Calculated properties

| crystal | space group | case | functional | result |
|---|---|---|---|---|
| TlNaCu2Se2 | P-3m1 | - | GGA-PBEsol | bulk modulus 46 GPa |
| CN₂Ta₂Zr | P3m1, trigonal | - | BLYP | density of states within about 0.2 eV of the Fermi energy 0.407 states/eV per atom |
| ordered Sc₀.₅In₀.₅N | P2/m, monoclinic | - | LDA | bulk modulus 211 GPa |
| SnSrTe₂ | R3̄m, rhombohedral | - | GGA-PBEsol | formation energy per atom -1.0 eV/atom |
| AsO₃Y | R3m, rhombohedral | - | GGA-PBEsol | theoretical energy gap 4.2 eV |
| Cl₃Cs₂Tl | Immm, orthorhombic | under biaxial strain of +1.5% in the (001) plane, other dimensions fixed | r²SCAN | ΔE vs. the undeformed cell 1.933 meV/atom; mean in-plane stress σ∥ (positive = tensile) 0.504 GPa |
| F₂Fe₂OSe₂Sr₂ | I4/mmm, tetragonal | 8 GPa | r²SCAN | maximum spin magnetic moment on a single atom 3.402 μ_B |
| ordered SrS₀.₂₅Se₀.₇₅ | P4/mmm, tetragonal | - | PET-OMAD-S (machine-learned potential) | G_Hill 28.53 GPa; VRH Young's modulus 71.23 GPa; C11 83.05 GPa; C12 41.59 GPa; C13 16.71 GPa; C33 108.2 GPa |